Simulation summary

HSE06 run on an O vacancy near the interface of amorphous Al2O3 on amorphous In3GaZn2O8, 2.6 Å into the amorphous In3GaZn2O8 from interface 1, at a site bonded to 3 In + 1 Zn (remark: one site in one model; this method missed its lab check) finished: isotropic In-115 hyperfine coupling of the atom with the most spin (charge state +1) = 5044.4 MHz
r2SCAN+rVV10 run on (10-10) face of AlN whose topmost Al atoms each carry one NH2 and whose topmost N atoms each carry one H, band of the N-H stretch of NH bonded to Al and Hf (one mode per cell) at the reacting site after the step N-H* + Hf(NEtMe)4 → N-Hf(NEtMe)3* + HNEtMe, 0.9 nm² supercell (remark: noisy force constants; the product may have lower forms) finished: Cartesian force constant between the bond's two atoms (along the bond) = 38.1 eV/Å²
PBEsol ΔSCF on r2SCAN+rVV10 geometries run on hydroxylated anatase TiO2(001), with 4.7 terminal OH per nm², Hf atom (in Cl3Hf; bonded to 3 Cl, and to 2 O of the surface) of the adsorbed product of the step O-H* + HfCl4 → O-HfCl3* + HCl, coverage 0.78 per nm² (remark: its lab check passed, but had no case like this; the real surface's full reconstruction is left out; its calibration, in a metal, may not carry over; the product may have lower forms; less sure for a transition metal in a compound) finished: core-level Hf 4f7/2 binding energy (from the vacuum level of the adsorbate-free surface, calibrated to one measured line) = 21.94 eV
B3LYP-D4/C-PCM with no outer waters run on [AlF2(H2O)4]+ (solvent: water), octahedral, S = 0 finished: O-H bond length of the most positive H = 0.972 Å, zero-point energy = 277.0 kJ/mol, coordination number of Al = 6
HSE06 on r2SCAN geometries run on amorphous indium zinc oxide with an atomic In:Zn ratio of 2:1, O atom (neighbours Zn at 1.93 Å (which has 4 O), Zn at 2.01 Å (4 O), In at 2.19 Å (6 O), In at 2.34 Å (6 O); 2.45 Å from the defect) at interstitial H (charge 0; as H on metal; nearest metals Zn at 1.7 Å, Zn at 2.4 Å, In at 2.8 Å, In at 3.1 Å and Zn at 3.2 Å) (remark: a learned potential made the glass; the structure isn't a minimum in HSE06; this form is never the stable one in HSE06) finished: isotropic ¹⁷O hyperfine coupling = -35.7 MHz, principal ¹⁷O hyperfine value (smallest in size) = -22.5 MHz, principal ¹⁷O hyperfine value (middle in size) = -22.8 MHz, principal ¹⁷O hyperfine value (largest in size) = -61.7 MHz
HSE06 on r2SCAN geometries run on amorphous mixed oxide of indium, gallium and zinc in the atomic proportions 1:3:2, O atom (bonded to 1 In and 2 Ga at 1.86 to 2.18 Å), pristine, quenched model 3 (remark: such values missed their lab check; a learned potential made the glass) finished: quadrupole coupling C_Q of ¹⁷O = 4.69 MHz
PBEsol on rescaled r2SCAN geometries run on NbAl3 (I4/mmm), H at a vacancy trap on the Al sublattice, most stable Al vacancy site, H with 2 Nb and 2 Al neighbors (remark: not checked against measurements) finished: binding energy of interstitial H to the vacancy (positive if they attract, without zero-point energy) = 0.85 eV
PBEsol run on Ir (Fm-3m), Au_Ir at the 60° 1/2⟨110⟩ dislocation, b = 1/2⟨110⟩, line direction ⟨110⟩, slip plane (111), defect spacing of 8.1 Å along the line (remark: the same calculation in r2SCAN missed its lab check in other metals) finished: binding energy to the dislocation (positive if they attract) = 0.76 eV
r2SCAN+rVV10 run on Pca2_1 HfO2 (001) slab in vacuum (6 cation layers), ε_biaxial = +3%, bare slab, polar axis ∥ [001], +/− faces defined by as-cut P (remark: not checked against measurements; the film left that phase as it relaxed, and what it became depends on the search) finished: mean bond length in cation layer 1 (counted from the polarization's positive face) = 2.076 Å, mean bond length in cation layer 2 (counted from the polarization's positive face) = 2.125 Å, mean bond length in cation layer 3 (counted from the polarization's positive face) = 2.130 Å, mean bond length in cation layer 4 (counted from the polarization's positive face) = 2.130 Å, mean bond length in cation layer 5 (counted from the polarization's positive face) = 2.125 Å, mean bond length in cation layer 6 (counted from the polarization's positive face) = 2.076 Å
r2SCAN+rVV10//rev-vdW-DF2 run on reaction AlH2(Me-amd)* → AlH2* + Me-amd* on Al-terminated θ-CuAl2(001), Me-amd: N,N'-dimethylacetamidinate (remark: this method puts whole depositions too far uphill) finished: reaction energy (each species adsorbed separately) = 0.37 eV
r2SCAN on r2SCAN+rVV10 geometries run on amorphous InGaZnO4 surface at a coverage of 6.9 OH per nm², surface Zn atom (bonded to 5 O; 1.3 Å below the adsorbate-free surface's top heavy atom) beside the adsorbed product of the step O-H* + O-GaMe2* → (O)2GaMe* + CH4 (earlier: GaMe3 binds at O-H and loses Me as CH4), 0.86 nm⁻² coverage (remark: one small patch, and a learned potential made the glass; the surface is metastable, as it has a lower form; the product may have lower forms) finished: Bader charge of Zn (ground state) = 1.32 e, Bader charge of Zn (with the core hole, counting its charge) = 1.92 e
optB88-vdW//rev-vdW-DF2 run on SiI3N(C(CH3)(NCH3))(CH3) adsorbed on Si-terminated IrSi(011) (axes b < a < c) (remark: the same calculation in rev-vdW-DF2 missed its lab check; a lower, chelated state may have been missed) finished: adsorption energy (negative if bound) = -1.63 eV, formation energy (against CH4(g), NH3(g), SiH4(g), HI(g) and H2(g)) = 0.07 eV
optB88-vdW//rev-vdW-DF2 run on SiH2Cl adsorbed on Cu(111) (remark: the same calculation in rev-vdW-DF2 missed its lab check) finished: formation energy (against SiH4(g), HCl(g) and H2(g)) = -1.34 eV
PBEsol on HSE06 geometries run on diamond cubic Si (Fd-3m), In on Si's site next to Sn on Si's site, charge 0, spin 1/2, about C3v symmetry, nucleus: Si with 4 Si at 2.34 to 2.36 Å, 6.14 Å from the atom with the most spin, mean of 3 alike (remark: the isotropic part lacks core polarization) finished: isotropic ²⁹Si hyperfine coupling a = -6.32 MHz, axial ²⁹Si hyperfine coupling b (A∥ = a + 2b) = -3.42 MHz
B3LYP-D4/C-PCM with no outer waters run on [Bi(C3H4N2)(H2O)7]³⁺ complex in water, dodecahedral, singlet, ligand bound by 1 ring N, protonated at ring N; ligand, in any protonation state: imidazole finished: bond length from Bi to the ligand's ring N = 2.382 Å, shortest bond length from Bi to water = 2.496 Å, longest bond length from Bi to water = 2.678 Å
HSE06-D3(BJ)//r2SCAN+rVV10 with a ωB97M-V cluster correction run on α-cristobalite SiO2(101) with 4.9 single silanols per nm², etch step (*CH2)2(*O)SiF + HCl(g) → (*CH2)2SiClF + *OH (HCl breaking the Si-O back bond; CH2 in place of two of the site's O neighbours), 1.63 nm² cell (remark: not checked against measurements) finished: adsorption energy before reaction (negative if bound) = -0.50 eV, reaction energy (from the separated reactants to the product) = 0.45 eV
r²SCAN run on tin atom replacing ruthenium at the Σ3 [1-10](112) symmetric tilt grain boundary in RuAl of CsCl type, most energetically favourable site, 1 impurity atom per 0.87 nm² (remark: the host has moments that may be an artifact) finished: shortest Sn-Ru distance from the solute = 2.61 Å, shortest Sn-Al distance from the solute = 2.71 Å, Bader charge of the Sn solute = -0.31 e, Voronoi volume of the Sn solute = 15.2 Å³
RPBE on rescaled rev-vdW-DF2 geometries run on atomic P on the Rh(110) surface, 1.6 P atoms/nm², most stable site (remark: the same calculation in rev-vdW-DF2 missed its lab check on pure metals) finished: adsorption energy (P taken from gaseous PH3 minus 3/2 H2, negative if exothermic) = -2.18 eV
PBEsol run on rutile cell of 8 TiO2 formula units in which silicon replaces 1 of the titanium atoms, (001) epi film, biaxial strain 0%, SG C2/m, ideal rutile axes a ≤ b (remark: the same calculation in r2SCAN+rVV10 missed its lab check; r2SCAN+rVV10 missed a lab check of how strain shifts anatase's soft mode; undoped rutile TiO2 comes out much too soft) finished: soft-mode frequency along a = 79 cm-1, soft-mode frequency along b = 79 cm-1, soft-mode frequency along c = 114 cm-1, soft-mode share of the ionic permittivity along a = 0.13, soft-mode share of the ionic permittivity along b = 0.13, soft-mode share of the ionic permittivity along c = 0.48
ωB97M-V//ωB97X-D3(BJ) run on gaseous ZnMe(OEt), name: ethoxo(methyl)zinc (remark: not checked against measurements; the ion is at best metastable) finished: adiabatic electron affinity = -0.17 eV, anion vertical detachment energy = 0.71 eV
r2SCAN+rVV10 run on one Ti atom on free-standing pristine monolayer h-BN, at 2% biaxial tension, where it lands finished: Bader charge of Ti = 0.41 e, Hirshfeld moment of Ti = 3.19 μB, net spin moment = 4 μB, shortest Ti-N distance = 2.48 Å, shortest Ti-B distance = 2.50 Å
RPBE run on single Mo adatom on fcc Co(111) (remark: the same calculation in r2SCAN+rVV10 missed its lab check on barriers) finished: hopping diffusion barrier in the easiest direction = 0.343 eV
PBEsol on HSE06 geometries run on 4H-SiC (P6_3mc), F-on-C substitution neighboring a B-on-C substitution, 4H polytype, charge +1, spin 1/2, on the quasi-cubic site of C and the quasi-cubic site of C, about C1 symmetry, nucleus: Si with 3 C at 1.84 to 1.86 Å, with the most spin (remark: this charge is never the stable one; the isotropic part lacks core polarization) finished: isotropic ²⁹Si hyperfine coupling a = -129 MHz, axial ²⁹Si hyperfine coupling b (A∥ = a + 2b) = -38.4 MHz
rev-vdW-DF2//PBE0-D3(BJ) run on gas-phase reaction AlH2F → AlH2 + F (remark: not checked against measurements) finished: reaction enthalpy at 298 K = 667.2 kJ/mol
PBEsol+SOC + a Boltzmann-Landauer line model run on polycrystalline IrAl (CsCl prototype) BEOL interconnect line with a 0.5 nm non-conducting liner, trench aspect ratio (depth:width) of 2, 295 K, walls fully diffuse, grain size = linewidth (remark: not checked against measurements; some of the line model's inputs missed their lab checks; the functionals differ widely on the bulk resistivity; the grain boundaries' resistance may not be converged) finished: resistance per length (8 nm wide trench) = 14100 Ω/μm, resistance per length (10 nm wide trench) = 6890 Ω/μm, resistance per length (15 nm wide trench) = 1940 Ω/μm, resistance per length (20 nm wide trench) = 810 Ω/μm, resistance per length (50 nm wide trench) = 55.0 Ω/μm
r2SCAN-D4//ωB97X-D3(BJ) run on the gas-phase dissociative electron attachment e⁻ + Hf(NCO)2 → Hf(NCO)⁻ + NCO (remark: not checked against measurements) finished: thermochemical threshold energy at 0 K = 4.71 eV
RPBE//rev-vdW-DF2 run on Co/Si-terminated CoSi(100) with adsorbed CH3C(CH3)NCCHN (remark: the same calculation in rev-vdW-DF2 missed its lab check) finished: formation energy (against CH4(g), NH3(g) and H2(g)) = 7.77 eV
PBEsol on rescaled r2SCAN geometries run on NiSi2 (Fm-3m), free-standing (111) slab, 1.24 nm thick,, slab of 12 atomic layers cleaved to leave Si 0.78 Å above the underlying Ni plane on each face, upper face carrying an ordered array of 8 O adatoms per nm² (remark: this method missed its lab check on elements' work functions) finished: work function (mean of the top and bottom faces) = 5.47 eV
rev-vdW-DF2 run on interstitial O in the Pd(100) subsurface, most stable subsurface site within 2.15 Å of the surface, 1.6 O per nm² finished: height of O above the clean surface's top atoms = -0.44 Å, distance from O to the nearest Pd = 1.96 Å, Bader charge of O = -0.71 e
rev-vdW-DF2 run on *ScI2 + *H → *ScI + *HI on the mixed Al/Sc-terminated Al3Sc(111) surface (remark: this method missed its lab check; no saddle, and the path may rise further; the top lies below the separated reactants or products) finished: energy of the proposed path's top above the separately adsorbed reactants = 2.47 eV
r2SCAN+rVV10 run on amorphous Al2O3 surface at a coverage of 7.2 OH per nm², C atom (in C2H5; bonded to 3 H and C) of reacted ZnEt2 (split into C2H5Zn (on O) and C2H5 (on Al)), 0.45 nm⁻² coverage (remark: one small patch, and a learned potential made the glass; the surface is metastable, as it has a lower form; other products may be lower) finished: shortest bond length C-H = 1.09 Å, longest bond length C-H = 1.10 Å, bond length C-C = 1.53 Å, height above the adsorbate-free surface's top heavy atom = 0.9 Å
a collision-limit estimate on r2SCAN-D4//PBE0-D3(BJ) run on gas-phase reaction [Ge(OEt)2]2 → 2 Ge(OEt)2 (remark: not checked against measurements) finished: log10 of an upper bound on the high-pressure rate constant in s⁻¹ (200 °C) = 8.3, log10 of an upper bound on the high-pressure rate constant in s⁻¹ (300 °C) = 10.3, log10 of an upper bound on the high-pressure rate constant in s⁻¹ (400 °C) = 11.7